First-principles data

RPBE//rev-vdW-DF2 gives the reaction AlH3(N(CH3)3)* → AlH2(N(CH3)3)* + H* on Mo(110) precovered with 14.3 Al per nm² (1.12 nm² cell) an activation energy from the adsorbed reactant of 0.28 eV, an apparent activation energy relative to the gas-phase reactant of -0.55 eV and a transition-state energy relative to that on the clean surface, both referenced to the gas phase of 1.96 eV. r2SCAN ΔSCF on r2SCAN+rVV10 geometries predicts that a C atom (in C6H18HfN3; bonded to 3 H and N; one of 6 alike) of the adsorbed product of the step O-H* + Hf(NMe2)4 → O-Hf(NMe2)3* + HNMe2 on O/TiN(111) (1 ML in bulk-continuation N sites, 1/3 of the O present as OH) (adsorbate coverage of 1.08 per nm²) (remark: not checked against measurements; an idealized termination; the product may have lower forms) has an initial-state part of the C 1s shift (relative to C bonded to 3 H and N in gaseous Hf(NMe2)4, a mean over 8 such atoms, after adding the adsorbate-free surface's work function) of 0.14 eV. rev-vdW-DF2 gives 4-layer GaS with AbbA CaaC AccA CbbC stacking (stacking listed bottom to top, anions in uppercase) (remark: not checked against measurements; this method probably binds layers somewhat too strongly) a per-interface interlayer cohesive energy of 15.84 meV Å⁻². transition-state theory on r2SCAN+rVV10 predicts that the reaction O-H* + SiH(NMe2)3 → O-SiH(NMe2)2* + HNMe2 (first ligand exchange) on monoclinic HfO$_2$(-111) hydroxylated to 2.3 terminal OH/nm² and 2.3 bridging OH/nm² (lateral cell size 1.31 nm²) (remark: this method missed its lab check on barriers; a higher saddle may lie on the way) has a log10 surface reaction rate constant (s⁻¹, from the adsorbed state, 100 °C) of 6.5, a log10 surface reaction rate constant (s⁻¹, from the adsorbed state, 200 °C) of 7.7, a log10 surface reaction rate constant (s⁻¹, from the adsorbed state, 300 °C) of 8.5 and a log10 surface reaction rate constant (s⁻¹, from the adsorbed state, 400 °C) of 9.0. ωB97M-V/C-PCM//B3LYP-D4 predicts that acid hydrolysis of the Hf–N bond by aqueous H$_3$O⁺ in the Hf(OH)$_3$-NH$_2$ cluster model of an oxidized hafnium nitride surface (explicit solvation by 3 extra waters, 1 molar etchant, hydrolytic mechanism) (remark: this method missed its lab check; the change with temperature is unreliable; the metal has fewer neighbors than in many solids, so may react far more easily than its film; the metal may hold too few waters; ωB97M-V's barriers on metals are below measured ones) has a log₁₀(k$_{TST}$/s⁻¹) per bond (80 °C, [etchant] = 1 M) of 5.5 and a log₁₀(k$_{TST}$/s⁻¹) per bond (160 °C, [etchant] = 1 M) of 6.9. r2SCAN + Kubo-Greenwood on PBEsol geometries gives randomly placed Al atoms on Ni sites in Ni3Al in Pm-3m (5.8 per 100 lattice sites, or 8% of the Ni sites, begun with parallel moments, atoms at rest, averaged over directions) (remark: the extrapolation to zero broadening is over 20% unsure; spin-orbit coupling, which is left out, would probably raise it; any ferromagnetism of this host is weak, and may not be real; this functional tends to overestimate metals' moments) a residual resistivity ρ_↑ of the spin channel parallel to the initial magnetic moments of 72 μΩ·cm and a spin-down residual resistivity (spin antiparallel to the initial moments) of 140 μΩ·cm. B2GP-PLYP-D3(BJ)//ωB97X-D3(BJ) predicts that the gas-phase dissociation Se(NH2)(NHtBu) → Se(NHtBu) + NH2 (remark: not checked against measurements) has a bond strength (BDE, 0 K) of 2.14 eV. LDA gives perovskite CaTiO$_3$ with 1 Sc substituting for Ti and 1 H interstitial per 8 formula units (lowest-energy config. found, stress = 0, SG P1, pseudocubic a ≤ b ≤ c) (remark: the same calculation in r2SCAN+rVV10 missed its lab check; the cell is polar, so this may be a frozen ferroelectric's response) a frequency of the soft mode polarized along a of 70 cm⁻¹, a frequency of the soft mode polarized along b of 86 cm⁻¹, a soft-mode frequency (E ∥ c) of 150 cm⁻¹, a soft-mode fraction of the ionic dielectric tensor component ε$_{ion}$,aa of 0.50, a relative weight of the soft mode in the phonon part of the permittivity (E ∥ b) of 0.47 and a ratio of the soft-mode dielectric strength to the ionic permittivity along c of 0.20. rev-vdW-DF2 predicts that Al_Mo with an adjacent S vacancy in freestanding single-layer 2H-MoS$_2$ (remark: not checked against measurements) has a pairing energy for neutral defects (isolated defects minus complex) of 1.41 eV. optB88-vdW//rev-vdW-DF2 gives H transfer to the surface (Si$_3$H$_8$* → SiH$_3$SiH$_2$SiH$_2$* + H*) on the Si-terminated (112) slab of tetragonal MoSi$_2$ with a preadsorbed I layer of 5.6 atoms nm⁻² (lateral cell area: 1.24 nm²) (remark: the same calculation in rev-vdW-DF2 missed its lab check on clean surfaces' barriers; the surface itself rearranges; the layer rearranges into a higher form than its reference, and a lower one may exist; the barrier may be far too high, as the path may not begin at the reactant's lowest pose; the search may have missed a lower arrangement of the layer) a reverse barrier referenced to the products adsorbed separately of 1.14 eV. RPBE//rev-vdW-DF2 gives the reaction Al(N(CH3)2)* → Al* + N(CH3)2* on Al/Rh-terminated RhAl(110) precovered with 5.9 P per nm² (lateral cell area: 1.01 nm²) (remark: the surface itself rearranges; the barrier may be too high, as the path starts above the reactants' lowest state) an activation energy from the adsorbed reactant of 1.18 eV and a reverse barrier referenced to the products adsorbed separately of 0.19 eV. r2SCAN+rVV10//rev-vdW-DF2 predicts that the reaction 1/14 Mo5Si3(s) + SiH2Cl2(g) → 5/14 MoSi2(s) + 1/2 SiCl4(g) + H2(g) (remark: not checked against measurements) has a reaction energy (electronic) of -0.38 eV, a Gibbs free energy of reaction at 200 °C and 1 bar partial pressure of each gas of -0.55 eV, a Gibbs free energy of reaction at 300 °C and 1 bar partial pressure of each gas of -0.58 eV and a Gibbs free energy of reaction at 400 °C and 1 bar partial pressure of each gas of -0.61 eV. GGA-PBEsol predicts that a CuInP2S6-type monolayer of AgBiP2Se6 in its polar form (the polar form is taken with its dipole pointing up, doped by two symmetric gates, carriers at 300 K, atoms held fixed) (remark: not checked against measurements; rough if the carriers fill a light pocket) has an electron chemical potential referenced to the valence band maximum (VBM) at a hole density p$_{2D}$ = 10×10¹³ cm⁻² of -28 meV, an electron chemical potential referenced to the valence band maximum (VBM) at a hole density p$_{2D}$ = 3×10¹³ cm⁻² of 19 meV, an electron chemical potential referenced to the valence band maximum (VBM) at a hole density p$_{2D}$ = 1×10¹³ cm⁻² of 52 meV, an E$_F$ relative to the CBM (n$_s$ = 1×10¹³ cm⁻²) of 97 meV and an E$_F$ relative to the CBM (n$_s$ = 3×10¹³ cm⁻²) of 159 meV. r²SCAN predicts that an O atom (of a hydroxyl; neighbours Zn at 2.04 Å (which has 4 O), Zn at 2.11 Å (5 O), Zn at 2.14 Å (4 O); H at 0.974 Å; 0.97 Å from the defect) at interstitial H (charge -1; as a hydroxyl; nearest metals Zn at 2.4 Å, Zn at 2.5 Å, Zn at 2.6 Å, Zn at 2.8 Å and In at 3.3 Å) in a-In-Zn-O (cation ratio In:Zn = 1:1) (remark: such values missed their lab check; a learned potential made the glass; it may ionize in a larger cell; metals trap two of the electrons, and in HSE06 such forms are almost never as stable as charge +1) has a ¹⁷O quadrupole coupling constant (C_Q) of -5.94 MHz and an EFG asymmetry parameter η of 0.38. ωB97M-V//ωB97X-D3(BJ) predicts that the gas-phase dissociative ionization e⁻ + TiEt4 → TiEt3⁺ (rearranged) + C2H5 + 2 e⁻ (remark: not checked against measurements) has a thermochemical threshold at 0 K of 8.00 eV. r2SCAN with HSE06 band edges predicts that the Rh$_\text{Zr}$ defect in ordered Hf$_{0.5}$Zr$_{0.5}$O$_2$ in P-1 (alloy with an ordered atomic arrangement) (remark: a charge may not be stable; the carriers may be the host's own; a further charge may be stable) has a lowest stable charge state of -5 e. r²SCAN predicts that the Sb$_\text{Mo}$ defect in Al1 Mo3 in Pm-3n (remark: not checked against measurements) has a heat of solution of antimony (references: bulk Sb and bulk Mo) of 2.54 eV. r2SCAN+rVV10 on rev-vdW-DF2 geometries gives an ordered monolayer of the alkyne C12H5F17 (Ge-H* + R-C≡CH → Ge-CH=CHR*, R = 1H,1H,2H,2H-perfluorodecyl) on Ge(111) with a full monolayer of atomic H in atop positions (remark: this kind of calculation missed its lab check) an optimal packing density among 2.41, 2.89 and 3.61 (lowest energy per molecule) of 2.89 molecules/nm². RPBE ΔSCF on r2SCAN+rVV10 geometries gives a C atom (bonded to 3 H and Pt; C-Pt 2.03 Å) of intact adsorbed Pt(MeCp)Me3 on clean c-TaN(100) with a distorted structure (adsorbate coverage of 0.65 per nm²) (remark: its lab check passed, but had no case like this; the thin slab distorts; the surface is metastable, as it has a lower form; partly dissociated, with a bond stretched by over 18%; the slab is probably too thin, so it may be 0.4 eV off) a binding energy of the C 1s photoemission line (zero at the Fermi level, calibrated using one measured line) of 284.61 eV. ωB97X-D3(BJ) gives gaseous BCl2(hmds)⁺ (doublet, cation of: (bis(trimethylsilyl)amino)dichloroborane) a Hirshfeld charge on B of 0.20 e, a Hirshfeld net atomic charge on each chlorine of 0.04 e, a summed Hirshfeld atomic charges of the bis(trimethylsilyl)amido ligand of 0.72 e, a Hirshfeld spin density on B of 0.03, a Hirshfeld spin density on each chlorine atom of 0.05 and a Hirshfeld spin population on the bis(trimethylsilyl)amido ligand of 0.88. HSE06 gives the Hg$_\text{Ge}$ defect in tetragonal germanium oxide (charge +1, spin 1/2, about D2h symmetry, nucleus: Hg with 6 O at 2.00 to 2.08 Å, part of the defect and with the most spin) a Voronoi spin population of the atom of 0.234 electrons, a s contribution to the site's PAW-sphere spin magnetisation of -0.015 electrons, a p contribution to the site's PAW-sphere spin magnetisation of -0.020 electrons and a d contribution to the site's PAW-sphere spin magnetisation of 0.256 electrons. r2SCAN ΔSCF on r2SCAN+rVV10 geometries gives a Cl atom (bonded to Hf; accepting an H bond from O; one of 2 alike) of intact adsorbed HfCl4 on OH-terminated α-Al$_2$O$_3$(1-102) with terminal and bridging OH densities of 4.1 and 4.1 nm⁻², respectively (adsorbate coverage of 0.82 per nm²) (remark: not checked against measurements; a bond of the surface opens) a Cl 2p3/2 BE shift (reference: Cl attached to Hf in HfCl$_4$ vapor) of -3.28 eV, a Cl 2p3/2 binding-energy shift excluding final-state relaxation, relative to Cl bound to Hf in gaseous HfCl$_4$ of -2.28 eV and an electronic relaxation part of the chlorine 2p3/2 XPS shift, referenced to Cl attached to Hf in HfCl$_4$ vapour of -1.00 eV. harmonic transition-state theory on optB88-vdW//rev-vdW-DF2 gives the elementary step O$_2$* → 2O* on Ru(0001) in the presence of 5.9 CO* per nm² (lateral cell area: 1.02 nm²) (remark: the same calculation in rev-vdW-DF2 missed its lab check on clean surfaces' barriers; no saddle, as the path falls straight to the products) a log10 k$_b$ (s⁻¹ per site, unit coverages) at 300 °C of -18.3. r2SCAN+rVV10 gives one CO molecule in amorphous phase of As$_2$Se$_3$ (TS geometry at one supercell's bottleneck, centred 2.27 Å from the nearest atom of the empty host, with a closest C–As contact of 2.84 Å) (remark: a learned potential made the glass; one of the path's saddles is unconfirmed, so the barrier may be too low; a lower path may be missing) a highest harmonic frequency of the guest (host atoms fixed) of 2060 cm⁻¹, a 2nd highest harmonic frequency from the guest-only partial Hessian of 240 cm⁻¹, an ω$_{harm}$ of the guest (3rd highest mode, fixed host) of 160 cm⁻¹, a 4th highest harmonic frequency of the guest (host atoms fixed) of 160 cm⁻¹ and a 5th highest harmonic frequency of the guest (host atoms fixed) of 150 cm⁻¹.